Relaxed structures from a DFT study of interstitial O at the Ga core of the 90° Shockley partial in GaSb (F-43m)

They can include metastable forms and reference structures, such as a clean host or a free molecule. Learned potentials proposed many of the starting structures, and made any amorphous part.

The defect in the dipole's cell (Ga288OSb288, charge +2), relaxed in r2SCAN:
577
Lattice="21.2393 -21.3152 0.0118 23.7565 21.3152 -0.032 0 0 17.3492" pbc="T T T"
Sb 22.101 -18.205 0.008
Ga 24.57 -17.294 0.006
Sb 16.967 -14.641 0.015
Sb 24.47 -14.641 0.008
Ga 19.475 -13.752 0.017
Sb 11.878 -11.101 0.025
Sb 19.439 -11.09 0.014
Sb 26.909 -11.061 0.002
Ga 21.946 -10.207 0.011
Sb 29.423 -7.555 0.002
Sb 21.983 -7.547 0.011
Ga 16.981 -6.67 0.006
Ga 24.489 -6.652 0.007
Ga 31.916 -6.699 0.023
Ga 9.312 -6.61 0.018
Sb 17.115 -4.005 0
Sb 24.614 -3.992 0.004
Sb 31.967 -4.05 0.02
Sb 9.233 -3.938 0.015
Ga 4.13 -3.118 0.013
Ga 19.669 -3.12 0
Ga 27.125 -3.092 -0.002
Sb 3.685 -0.468 0.034
Ga 1.166 0.45 0.002
Ga 8.706 0.448 0.037
Ga 15.538 0.693 0.042
Sb 8.227 3.108 0
Sb 22.863 3.111 -0.004
Sb 38.344 3.059 0.008
Sb 15.435 3.277 -0.012
Ga 17.981 4.049 0.001
Ga 25.389 4.021 -0.002
Ga 40.838 4.016 -0.008
Sb 33.095 6.603 0.027
Sb 18.044 6.684 0.008
Sb 25.502 6.676 0
Ga 35.625 7.519 -0.002
Ga 13.12 7.551 -0.01
Ga 20.541 7.558 0
Ga 28.026 7.554 0.005
Sb 13.12 10.177 -0.002
Sb 20.562 10.204 0.005
Sb 28.064 10.217 0.001
Ga 15.603 11.044 0.033
Ga 23.052 11.101 -0.004
Ga 30.583 11.102 0.015
Sb 23.012 13.756 -0.008
Sb 30.561 13.775 -0.002
Ga 18.051 14.571 -0.011
Ga 25.504 14.645 -0.011
Sb 25.393 17.301 -0.019
Ga 20.399 18.18 -0.014
Ga 33.074 3.911 0.072
Sb 15.579 13.679 0.074
Ga 34.467 -3.261 0.192
Sb 34.988 -0.682 0.697
Sb 37.624 -0.659 1.921
Sb 13.204 -3.915 2.024
Ga 13.166 -6.599 2.114
Ga 15.821 -3.13 2.145
Sb 31.108 -0.497 2.124
Sb 23.747 -0.445 2.15
Ga 18.915 0.458 2.145
Ga 26.296 0.466 2.094
Ga 42.506 0.47 2.141
Ga 6.983 4.1 2.119
Ga 9.388 7.613 2.124
Ga 24.113 18.191 2.148
Sb 18.378 -18.195 2.181
Ga 20.864 -17.293 2.182
Sb 20.743 -14.641 2.181
Sb 28.158 -14.587 2.153
Ga 15.652 -13.801 2.185
Ga 23.231 -13.75 2.178
Sb 15.647 -11.113 2.18
Sb 23.194 -11.097 2.176
Sb 30.615 -11.08 2.157
Ga 33.118 -10.281 2.169
Ga 10.616 -10.179 2.198
Ga 18.171 -10.219 2.186
Ga 25.68 -10.195 2.177
Sb 33.111 -7.658 2.172
Sb 10.625 -7.482 2.182
Sb 18.212 -7.545 2.192
Sb 25.711 -7.545 2.174
Ga 20.74 -6.665 2.181
Ga 28.205 -6.666 2.168
Sb 5.43 -3.991 2.196
Sb 20.872 -4.001 2.185
Sb 28.303 -4.012 2.166
Ga 38.004 -3.273 2.171
Ga 30.799 -3.153 2.191
Ga 7.931 -3.052 2.201
Ga 23.4 -3.093 2.169
Sb 16.391 -0.488 2.199
Sb 7.461 -0.405 2.199
Ga 4.926 0.464 2.165
Sb 4.561 3.117 2.162
Sb 19.141 3.108 2.169
Sb 26.639 3.111 2.153
Sb 11.748 3.269 2.176
Ga 36.931 3.857 2.17
Ga 21.651 4.008 2.163
Ga 29.211 3.971 2.163
Ga 14.246 4.063 2.209
Sb 29.293 6.644 2.165
Sb 36.88 6.566 2.16
Sb 14.318 6.697 2.181
Sb 21.759 6.66 2.168
Ga 16.817 7.536 2.186
Ga 31.838 7.501 2.209
Ga 24.26 7.564 2.167
Sb 16.837 10.174 2.196
Sb 24.297 10.22 2.168
Sb 31.862 10.195 2.182
Ga 19.317 11.075 2.175
Ga 26.803 11.109 2.166
Sb 19.282 13.723 2.173
Sb 26.775 13.769 2.162
Ga 21.756 14.629 2.163
Ga 29.281 14.663 2.166
Sb 21.646 17.283 2.152
Sb 23.768 20.851 2.156
Ga 35.586 -6.814 2.282
Sb 34.286 3.01 2.295
Sb 35.56 -4.185 2.38
Ga 33.553 0.444 2.613
Ga 11.49 0.673 2.632
Sb 13.062 -0.66 4.22
Sb 41.224 -0.466 4.247
Ga 29.88 0.451 4.244
Ga 38.65 0.451 4.204
Sb 16.964 -14.654 4.348
Sb 24.465 -14.649 4.349
Ga 19.474 -13.765 4.348
Ga 26.936 -13.748 4.348
Sb 19.443 -11.104 4.347
Sb 26.895 -11.107 4.344
Ga 14.392 -10.178 4.342
Ga 21.949 -10.217 4.345
Ga 29.375 -10.238 4.334
Sb 21.988 -7.558 4.343
Sb 29.376 -7.61 4.337
Sb 14.408 -7.486 4.326
Ga 31.878 -6.846 4.34
Ga 24.489 -6.655 4.341
Sb 31.882 -4.231 4.334
Sb 24.612 -4 4.334
Ga 12.074 -3.175 4.305
Ga 19.625 -3.091 4.344
Ga 27.116 -3.103 4.33
Sb 3.746 -0.455 4.342
Sb 27.393 -0.45 4.304
Ga 1.236 0.46 4.331
Ga 22.535 0.46 4.337
O 10.302 0.555 4.253
Sb 22.865 3.108 4.331
Sb 38.314 3.094 4.323
Sb 15.474 3.153 4.341
Sb 8.141 3.339 4.344
Ga 17.968 4.018 4.35
Ga 25.396 4.011 4.322
Ga 40.836 4.002 4.31
Ga 10.597 4.24 4.325
Sb 25.512 6.674 4.329
Sb 10.609 6.835 4.321
Ga 20.535 7.547 4.338
Ga 35.626 7.5 4.34
Ga 13.115 7.604 4.347
Ga 28.037 7.561 4.329
Sb 13.117 10.225 4.346
Sb 20.561 10.194 4.338
Sb 28.082 10.233 4.33
Ga 23.047 11.099 4.337
Ga 30.606 11.135 4.341
Sb 23.009 13.752 4.333
Sb 30.61 13.824 4.329
Ga 25.499 14.643 4.328
Sb 25.38 17.298 4.319
Ga 20.408 18.199 4.317
Sb 22.111 -18.204 4.35
Ga 24.578 -17.295 4.351
Sb 11.878 -11.115 4.36
Ga 16.952 -6.628 4.356
Ga 9.377 -6.521 4.356
Sb 39.216 -4.073 4.365
Sb 17.052 -3.949 4.367
Sb 9.383 -3.803 4.351
Ga 4.106 -3.115 4.351
Sb 19.974 -0.441 4.392
Ga 15.411 0.518 4.422
Ga 8.45 0.729 4.358
Sb 30.435 3.066 4.359
Sb 33.089 6.591 4.41
Sb 18.044 6.66 4.35
Ga 15.617 11.037 4.373
Sb 15.601 13.661 4.412
Ga 18.052 14.596 4.351
Ga 34.292 -3.289 4.545
Ga 33.057 3.896 4.47
Sb 33.806 -0.695 5.068
Ga 11.484 0.614 5.829
Sb 31.157 -0.669 6.263
Sb 37.668 -0.504 6.438
Ga 42.485 0.457 6.422
Sb 11.808 3.205 6.404
Sb 18.352 -18.205 6.517
Ga 20.847 -17.308 6.52
Sb 20.73 -14.653 6.522
Sb 28.161 -14.577 6.542
Ga 15.701 -13.751 6.518
Ga 23.222 -13.765 6.522
Sb 15.672 -11.082 6.508
Sb 23.183 -11.11 6.518
Sb 30.613 -11.056 6.517
Ga 10.616 -10.182 6.527
Ga 18.192 -10.205 6.513
Ga 25.669 -10.213 6.513
Ga 33.113 -10.246 6.529
Sb 25.694 -7.565 6.512
Sb 33.109 -7.621 6.535
Sb 10.624 -7.485 6.528
Sb 18.23 -7.541 6.506
Ga 20.752 -6.66 6.507
Ga 28.186 -6.703 6.509
Ga 13.173 -6.62 6.538
Sb 28.254 -4.061 6.506
Sb 5.431 -3.993 6.508
Sb 20.881 -4.001 6.499
Ga 30.744 -3.269 6.483
Ga 37.963 -3.169 6.513
Ga 23.408 -3.096 6.501
Ga 7.929 -3.049 6.504
Sb 7.44 -0.4 6.538
Sb 23.748 -0.448 6.499
Ga 4.92 0.462 6.515
Ga 26.26 0.483 6.486
Sb 4.56 3.116 6.515
Sb 19.146 3.097 6.52
Sb 26.615 3.124 6.502
Ga 21.654 4.001 6.503
Ga 29.168 4.007 6.497
Ga 37.037 3.986 6.53
Ga 14.292 4.051 6.513
Sb 14.331 6.687 6.499
Sb 21.761 6.658 6.506
Sb 29.276 6.669 6.508
Sb 36.947 6.653 6.507
Ga 16.822 7.542 6.521
Ga 31.814 7.539 6.545
Ga 9.387 7.638 6.507
Ga 24.265 7.556 6.5
Sb 16.843 10.178 6.539
Sb 24.302 10.215 6.502
Sb 31.853 10.219 6.519
Ga 19.327 11.066 6.509
Ga 26.808 11.102 6.5
Sb 19.298 13.708 6.504
Sb 26.777 13.765 6.494
Ga 21.762 14.645 6.5
Ga 29.283 14.658 6.493
Sb 21.654 17.302 6.491
Ga 24.125 18.207 6.489
Sb 23.794 20.867 6.463
Ga 35.595 -6.799 6.586
Sb 13.238 -3.938 6.563
Ga 15.825 -3.028 6.562
Ga 18.752 0.454 6.601
Sb 34.518 3.06 6.639
Ga 6.974 4.109 6.558
Sb 35.568 -4.171 6.653
Sb 16.171 -0.368 6.771
Ga 35.241 0.49 6.948
Sb 11.017 -0.428 8.282
Ga 30.145 0.453 8.542
Ga 11.706 -3.027 8.592
Sb 27.559 -0.453 8.586
Sb 41.388 -0.467 8.629
Ga 38.905 0.436 8.559
Sb 30.471 3.094 8.638
Ga 10.675 4.108 8.612
Sb 10.64 6.734 8.635
Sb 22.105 -18.209 8.691
Ga 24.572 -17.304 8.697
Sb 16.968 -14.641 8.694
Sb 24.472 -14.649 8.691
Ga 19.476 -13.755 8.693
Ga 26.929 -13.702 8.701
Sb 11.877 -11.102 8.702
Sb 19.441 -11.093 8.687
Sb 26.908 -11.063 8.69
Ga 14.405 -10.219 8.688
Ga 21.948 -10.207 8.686
Ga 29.393 -10.179 8.683
Sb 14.453 -7.546 8.678
Sb 21.984 -7.547 8.682
Sb 29.419 -7.542 8.685
Ga 16.985 -6.663 8.681
Ga 24.49 -6.652 8.681
Ga 31.916 -6.698 8.697
Ga 9.298 -6.633 8.697
Sb 39.208 -4.1 8.658
Sb 9.205 -3.965 8.695
Sb 17.116 -3.999 8.677
Sb 24.613 -3.992 8.675
Sb 31.966 -4.049 8.694
Ga 4.151 -3.098 8.692
Ga 19.668 -3.116 8.678
Ga 27.124 -3.092 8.671
Sb 20.064 -0.472 8.684
Sb 3.812 -0.438 8.734
Ga 1.252 0.453 8.689
Ga 22.564 0.465 8.662
Sb 8.249 3.15 8.669
Sb 22.867 3.111 8.675
Sb 38.346 3.061 8.684
Sb 15.524 3.244 8.691
Ga 33.072 3.91 8.746
Ga 25.389 4.02 8.673
Ga 40.841 4.016 8.67
Ga 18.004 4.068 8.68
Sb 33.094 6.602 8.702
Sb 18.069 6.697 8.686
Sb 25.501 6.675 8.676
Ga 35.623 7.518 8.673
Ga 13.124 7.577 8.665
Ga 20.555 7.575 8.676
Ga 28.024 7.552 8.68
Sb 13.121 10.198 8.669
Sb 20.576 10.218 8.681
Sb 28.061 10.215 8.676
Ga 15.607 11.055 8.707
Ga 23.063 11.115 8.671
Ga 30.578 11.095 8.69
Sb 15.582 13.688 8.748
Sb 23.025 13.77 8.667
Sb 30.55 13.766 8.674
Ga 18.054 14.577 8.664
Ga 25.517 14.661 8.665
Sb 25.412 17.318 8.655
Ga 20.403 18.184 8.661
Ga 8.568 0.489 8.751
Ga 34.466 -3.26 8.867
Ga 14.948 0.685 9.002
Sb 34.985 -0.682 9.372
Ga 12.657 0.669 10.038
Sb 37.621 -0.659 10.594
Sb 13.229 -3.859 10.714
Sb 11.877 3.16 10.732
Sb 28.177 -14.614 10.843
Sb 30.618 -11.086 10.834
Ga 33.117 -10.276 10.844
Sb 33.11 -7.654 10.848
Ga 13.171 -6.555 10.791
Sb 28.301 -4.007 10.844
Ga 38.003 -3.273 10.845
Ga 15.858 -3.056 10.814
Ga 23.404 -3.094 10.843
Sb 31.105 -0.497 10.797
Sb 23.775 -0.447 10.814
Ga 26.313 0.468 10.764
Ga 42.529 0.471 10.811
Sb 4.58 3.103 10.85
Sb 19.159 3.107 10.845
Sb 26.643 3.114 10.83
Ga 36.929 3.857 10.844
Ga 21.656 4.011 10.844
Ga 29.212 3.974 10.838
Ga 7.009 4.063 10.817
Ga 14.282 4.167 10.812
Sb 29.296 6.647 10.84
Sb 36.879 6.566 10.835
Sb 21.766 6.664 10.844
Ga 9.401 7.605 10.794
Ga 24.265 7.57 10.844
Sb 24.303 10.227 10.843
Ga 19.332 11.095 10.849
Ga 26.809 11.119 10.843
Sb 19.292 13.739 10.847
Sb 26.785 13.781 10.838
Ga 21.766 14.641 10.838
Ga 29.292 14.681 10.846
Sb 21.657 17.293 10.826
Ga 24.126 18.199 10.823
Sb 23.802 20.859 10.823
Sb 18.381 -18.196 10.858
Ga 20.867 -17.295 10.863
Sb 20.743 -14.643 10.858
Ga 15.651 -13.803 10.865
Ga 23.232 -13.753 10.857
Sb 15.648 -11.116 10.866
Sb 23.194 -11.098 10.852
Ga 10.62 -10.167 10.873
Ga 18.172 -10.223 10.858
Ga 25.679 -10.193 10.859
Sb 18.218 -7.553 10.86
Sb 10.633 -7.468 10.86
Sb 25.71 -7.543 10.851
Ga 20.743 -6.669 10.854
Ga 28.202 -6.66 10.851
Sb 5.451 -3.969 10.872
Sb 20.878 -4.007 10.856
Ga 30.798 -3.154 10.866
Ga 7.958 -3.03 10.905
Sb 16.433 -0.44 10.87
Ga 5.07 0.462 10.918
Ga 18.924 0.455 10.855
Sb 14.351 6.771 10.852
Ga 31.84 7.506 10.884
Ga 16.847 7.573 10.853
Sb 16.855 10.202 10.869
Sb 31.866 10.201 10.857
Ga 35.585 -6.812 10.956
Sb 34.284 3.009 10.969
Sb 35.559 -4.184 11.055
Sb 7.663 -0.364 11.073
Ga 33.55 0.444 11.288
Sb 12.658 -0.356 12.598
Ga 12.079 -2.965 12.935
Sb 41.221 -0.467 12.906
Ga 29.884 0.452 12.921
Ga 38.648 0.45 12.872
Sb 15.447 3.112 12.944
Ga 10.656 4.128 12.917
Sb 10.644 6.751 12.945
Sb 22.119 -18.204 13.029
Ga 24.59 -17.3 13.03
Sb 16.963 -14.658 13.024
Sb 24.472 -14.652 13.025
Ga 19.471 -13.764 13.022
Ga 26.945 -13.757 13.022
Sb 11.878 -11.108 13.035
Sb 19.442 -11.104 13.022
Sb 26.899 -11.113 13.019
Ga 14.386 -10.157 13.019
Ga 21.948 -10.217 13.019
Ga 29.381 -10.248 13.011
Sb 21.988 -7.559 13.018
Sb 29.377 -7.616 13.015
Sb 14.403 -7.456 13.003
Ga 31.878 -6.848 13.018
Ga 24.487 -6.652 13.016
Ga 16.959 -6.637 13.02
Ga 9.385 -6.503 13.035
Sb 31.88 -4.232 13.011
Sb 39.216 -4.073 13.039
Sb 17.062 -3.968 13.017
Sb 24.613 -3.997 13.009
Sb 9.414 -3.79 13.032
Ga 4.114 -3.116 13.029
Ga 19.636 -3.103 13.019
Ga 27.117 -3.098 13.009
Sb 3.774 -0.454 13.032
Sb 20.067 -0.46 13.034
Sb 27.398 -0.447 12.981
Ga 1.256 0.462 13.008
Ga 15.157 0.455 12.98
Ga 22.599 0.462 13.011
Sb 22.874 3.113 13.009
Sb 30.438 3.068 13.035
Sb 38.312 3.093 12.996
Sb 8.2 3.224 13.013
Ga 17.934 4 13.001
Ga 25.402 4.017 13.001
Ga 40.834 3.999 12.985
Sb 18.037 6.649 13.018
Sb 25.516 6.678 13.005
Ga 20.528 7.541 13.01
Ga 35.626 7.506 13.015
Ga 13.116 7.615 13.012
Ga 28.041 7.566 13.004
Sb 13.113 10.232 13.023
Sb 20.56 10.19 13.011
Sb 28.087 10.238 13.005
Ga 15.615 11.037 13.045
Ga 23.046 11.097 13.011
Ga 30.61 11.144 13.015
Sb 23.01 13.752 13.007
Sb 30.618 13.833 13.006
Ga 18.052 14.596 13.025
Ga 25.501 14.644 13.003
Sb 25.386 17.299 12.995
Ga 20.407 18.198 12.989
Ga 33.058 3.899 13.145
Sb 33.09 6.595 13.084
Sb 15.601 13.661 13.086
Ga 34.29 -3.29 13.221
Ga 8.755 0.65 13.368
Sb 33.806 -0.696 13.743
Ga 11.049 0.718 14.435
Sb 31.158 -0.668 14.94
Sb 37.669 -0.507 15.108
Ga 42.466 0.454 15.083
Sb 11.792 3.192 15.09
Ga 14.268 4.038 15.086
Ga 9.415 7.578 15.141
Sb 23.764 20.859 15.112
Sb 18.349 -18.207 15.189
Ga 20.842 -17.305 15.191
Sb 20.728 -14.651 15.194
Sb 28.177 -14.605 15.205
Ga 23.219 -13.762 15.19
Ga 15.699 -13.749 15.19
Sb 15.67 -11.077 15.177
Sb 23.182 -11.107 15.191
Sb 30.626 -11.102 15.178
Ga 33.113 -10.254 15.209
Ga 10.622 -10.17 15.203
Ga 18.191 -10.205 15.188
Ga 25.668 -10.209 15.181
Sb 25.693 -7.563 15.185
Sb 33.107 -7.628 15.214
Sb 10.633 -7.47 15.201
Sb 18.229 -7.542 15.179
Ga 20.752 -6.666 15.183
Ga 28.186 -6.704 15.183
Ga 13.158 -6.53 15.194
Sb 28.254 -4.062 15.182
Sb 5.427 -4.007 15.185
Sb 20.887 -4.007 15.176
Sb 13.185 -3.824 15.218
Ga 30.744 -3.268 15.159
Ga 37.962 -3.172 15.187
Ga 7.926 -3.068 15.18
Ga 15.811 -3.109 15.216
Ga 23.413 -3.096 15.179
Sb 16.268 -0.462 15.181
Sb 23.773 -0.45 15.183
Ga 4.877 0.466 15.241
Ga 18.837 0.457 15.191
Ga 26.278 0.486 15.169
Sb 4.585 3.121 15.189
Sb 19.128 3.104 15.177
Sb 26.622 3.128 15.18
Ga 21.646 4.003 15.176
Ga 29.173 4.011 15.173
Ga 37.036 3.986 15.204
Ga 7.025 4.078 15.2
Sb 14.321 6.677 15.163
Sb 21.757 6.657 15.179
Sb 29.281 6.674 15.183
Sb 36.946 6.654 15.181
Ga 16.813 7.535 15.183
Ga 31.818 7.546 15.22
Ga 24.263 7.554 15.175
Sb 16.837 10.172 15.212
Sb 24.298 10.211 15.177
Sb 31.859 10.228 15.193
Ga 19.322 11.059 15.18
Ga 26.805 11.098 15.175
Sb 19.294 13.702 15.178
Sb 26.773 13.758 15.17
Ga 21.757 14.639 15.173
Ga 29.279 14.649 15.169
Sb 21.648 17.296 15.164
Ga 24.118 18.201 15.16
Ga 35.594 -6.804 15.261
Sb 35.566 -4.175 15.328
Sb 7.371 -0.449 15.3
Sb 34.518 3.06 15.313
Ga 35.242 0.489 15.621
Ga 38.901 0.433 17.23
Ga 30.147 0.454 17.221
Ga 26.93 -13.698 17.348
Ga 14.402 -10.205 17.349
Ga 29.401 -10.198 17.339
Sb 14.44 -7.525 17.323
Sb 39.204 -4.105 17.332
Ga 11.702 -2.88 17.317
Sb 20.059 -0.475 17.331
Sb 27.561 -0.453 17.272
Sb 41.383 -0.47 17.3
Sb 11.361 -0.208 17.255
Ga 22.565 0.465 17.331
Sb 30.474 3.095 17.313
Ga 10.627 4.101 17.279
Sb 10.633 6.724 17.32
